Calculated properties

[PBE] tetragonal Cd2La3I (P4/mmm): net magnetic moment = 0.01 μB per atom
[r²SCAN] rhombohedral Li4NCl (R-3m): net magnetic moment = 0.00 μB per atom
[r²SCAN+rVV10] orthorhombic Fe4NaS4 (Cmmm): net magnetic moment = 0.00 μB per atom
[r²SCAN+D4] orthorhombic AuTe2Cl (Cmcm): net magnetic moment = 0.00 μB per atom
[r²SCAN+rVV10] KTlPb2S3 (P21/m): net magnetic moment = 0.00 μB per atom
[r²SCAN] Na2HfSe3 (C2/m): net magnetic moment = 0.00 μB per atom
[PBE] rhombohedral GdLi2CsI6 (R-3): net magnetic moment = 0.70 μB per atom
[r²SCAN+rVV10] CsBr2F (Cmcm): net magnetic moment = 0.00 μB per atom
[r²SCAN] orthorhombic Gd2BaO4 (Pnma): net magnetic moment = 0.00 μB per atom
[r²SCAN+rVV10] monoclinic TaPO2N2 (Cc): net magnetic moment = 0.00 μB per atom
[r²SCAN] orthorhombic ZrCrAgS4 (Imma): net magnetic moment = 0.00 μB per atom
[r²SCAN] rhombohedral SrHgC2O6 (R-3): net magnetic moment = 0.00 μB per atom
[r²SCAN] rhombohedral GdLiO2 (R-3m): net magnetic moment = 0.00 μB per atom
[r²SCAN] orthorhombic NbTiC (Cmmm): net magnetic moment = 0.00 μB per atom
[r²SCAN+rVV10] orthorhombic Ti2MnO4F3 (Pmmm): net magnetic moment = 0.40 μB per atom
[r²SCAN] rhombohedral Co3YNa2O8 (R-3m) (remark: the magnetic order is undecided): net magnetic moment = 0.14 μB per atom
[r²SCAN] hexagonal SnNiMg2 (P6_3/mmc): net magnetic moment = 0.00 μB per atom
[PBE0] cubic Zr6Bi6CaF44 (F-43m): net magnetic moment = 0.00 μB per atom
[HSE06] orthorhombic MnK2S2 (Ibam): net magnetic moment = 0.00 μB per atom
[r²SCAN+U] LiMnCl3 (P6322): net magnetic moment = 0.00 μB per atom
[PBE] CaLa2GeO6 (P21/c): net magnetic moment = 0.00 μB per atom
[PBE] orthorhombic Ta2FeO6 (Immm): net magnetic moment = 0.00 μB per atom
[r²SCAN] rhombohedral Co17Y2 (R-3m): net magnetic moment = 1.51 μB per atom [measured: saturation moment per atom 1.42 μB (Th2Zn17 type)]
[PBE] monoclinic SnTe2O6 (P2_1/c): net magnetic moment = 0.00 μB per atom
[PBE] tetragonal CrLiNaO4 (I-4): net magnetic moment = 0.00 μB per atom
[r²SCAN+U] KMnCl2F2 (P4/mmm): net magnetic moment = 0.67 μB per atom
[r²SCAN] orthorhombic VCrLiO3 (Imm2): net magnetic moment = 0.08 μB per atom
[r²SCAN] trigonal CdTlF3 (P3m1): net magnetic moment = 0.00 μB per atom
[PBE] orthorhombic ordered KAuTe0.5Se0.5 (Pmmn): net magnetic moment = 0.00 μB per atom
[r²SCAN] SrP2O6 (Fdd2): net magnetic moment = 0.00 μB per atom
[r²SCAN+D4] trigonal CuLuTe2 (P3m1): net magnetic moment = 0.00 μB per atom
[r²SCAN+U] tetragonal Fe3CsO4 (I4_1/amd): net magnetic moment = 0.00 μB per atom